Compound, Symmetry, Case, Theory, Result, lab value
Tl6NI3, "Fm-3m, #225", -, PBEsol, lattice constant a 11.62 Å; density 6.866 g/cm³; mean distance to the nearest neighbour 2.919 Å, -
ordered Ba0.5Sr0.5RuO3, "Amm2, #38", -0.5% biaxial strain parallel to (010), PBEsol, lattice constant a 7.416 Å; lattice constant b 3.250 Å; lattice constant c 10.25 Å; density 7.035 g/cm³; mean distance to the nearest neighbour 2.100 Å; shortest distance from Ru to its first shell of neighbours 1.922 Å, -
ordered YSc0.5In0.5N2, "R-3m, #166", -, PBE, lattice constant a 3.389 Å; lattice constant c 32.54 Å; density 6.057 g/cm³; mean distance to the nearest neighbour 2.365 Å; shortest distance from N to its first shell of neighbours 2.338 Å; longest distance from N to its first shell of neighbours 2.423 Å, -
A15 Cr3Si, -, -, r2SCAN, lattice constant a 4.472 Å; density 6.833 g/cm³; mean distance to the nearest neighbour 2.302 Å; shortest distance from Cr to its first shell of neighbours 2.236 Å; longest distance from Cr to its first shell of neighbours 2.739 Å, "a = 4.558 Å (cubic), density 6.52 g/cm³ (A15, pycnometric)"
Ag2InSn, "Cmmm, #65", +2% biaxial strain parallel to (010), r2SCAN, lattice constant a 6.304 Å; lattice constant b 8.502 Å; lattice constant c 3.218 Å; density 8.651 g/cm³; mean distance to the nearest neighbour 3.097 Å; shortest distance from Sn to its first shell of neighbours 3.097 Å, -
CsLuS2O8, "C2/m, #12", +1% biaxial strain parallel to (100), PBE, lattice constant a 9.344 Å; lattice constant b 5.471 Å; lattice constant c 8.896 Å; density 3.651 g/cm³; mean distance to the nearest neighbour 1.693 Å; shortest distance from Cs to its first shell of neighbours 3.340 Å, -
Pb3STe2, "I4/mmm, #139", -, r2SCAN, lattice constant a 4.514 Å; lattice constant c 19.02 Å; density 7.788 g/cm³; mean distance to the nearest neighbour 3.077 Å; shortest distance from S to its first shell of neighbours 2.955 Å; longest distance from S to its first shell of neighbours 3.192 Å, -
ZnSnN2, "R3m, #160", -2% biaxial strain parallel to (0001), r2SCAN, lattice constant a 3.323 Å; lattice constant c 16.63 Å; density 6.641 g/cm³; mean distance to the nearest neighbour 2.030 Å; shortest distance from Zn to its first shell of neighbours 2.007 Å; longest distance from Zn to its first shell of neighbours 2.103 Å, -
AgCrTe2, "R3m, #160", +2% biaxial strain parallel to (0001), PBE, lattice constant a 4.193 Å; lattice constant c 21.33 Å; density 6.368 g/cm³; mean distance to the nearest neighbour 2.758 Å; shortest distance from Ag to its first shell of neighbours 2.718 Å; longest distance from Ag to its first shell of neighbours 3.045 Å, -
CoNiCu2, "P3m1, #156", -0.8% biaxial strain parallel to (0001), PBEsol, lattice constant a 2.461 Å; lattice constant c 16.44 Å; density 9.428 g/cm³; mean distance to the nearest neighbour 2.444 Å; shortest distance from Cu to its first shell of neighbours 2.461 Å; longest distance from Cu to its first shell of neighbours 2.548 Å, -
CoPt2NiSi4, Pm, -, PBE, lattice constant a 5.321 Å; lattice constant b 3.479 Å; lattice constant c 5.902 Å; density 9.426 g/cm³; mean distance to the nearest neighbour 2.336 Å; β of the conventional cell 90.55 °, -
Ta2O5, "I4/mmm, #139", under 2.5 GPa, PBE, lattice constant a 5.260 Å; lattice constant c 9.478 Å; density 5.596 g/cm³; mean distance to the nearest neighbour 1.904 Å; shortest distance from O to its first shell of neighbours 1.879 Å; longest distance from O to its first shell of neighbours 1.923 Å, Ta2O5 (phase not stated) at ambient pressure: density 8.02 g/cm³
CuAu-type PtNi, -, under 16 GPa, PBEsol, lattice constant a 2.640 Å; lattice constant c 3.464 Å; density 17.45 g/cm³; mean distance to the nearest neighbour 2.547 Å; shortest distance from Ni to its first shell of neighbours 2.547 Å; longest distance from Ni to its first shell of neighbours 2.640 Å, -
ordered W0.2Mo0.8As0.6P0.4, "Cm, #8", +1% biaxial strain parallel to (010), PBE, lattice constant a 14.52 Å; lattice constant b 3.278 Å; lattice constant c 6.696 Å; density 8.954 g/cm³; mean distance to the nearest neighbour 2.496 Å; shortest distance from Mo to its first shell of neighbours 2.469 Å, -
RbAlO2, Pna21, -3% biaxial strain in the (001) plane, PBE, lattice constant a 5.518 Å; lattice constant b 7.721 Å; lattice constant c 5.838 Å; density 3.858 g/cm³; mean distance to the nearest neighbour 2.011 Å; shortest distance from Rb to its first shell of neighbours 2.764 Å, -
ordered SrZr0.5Hf0.5O3, "Amm2, #38", under 2 GPa, PBEsol, lattice constant a 8.191 Å; lattice constant b 5.790 Å; lattice constant c 5.820 Å; density 6.510 g/cm³; mean distance to the nearest neighbour 2.156 Å; mean distance from the Hf site to its 4 nearest neighbours 2.032 Å, -